DFT results

SiO2/Si(001) (model 3), added F atom (bonded to 1 Si at 1.62 Å; 2.2 Å into the Si from the interface) at a regular Si-Si bond with added 2 F (charge 0; 0.6 Å into the Si from the interface) in a stack by HSE (remark: one small model of the interface; atoms move off their sites) -> ground-state F partial charge from intrinsic atomic orbitals -0.55 e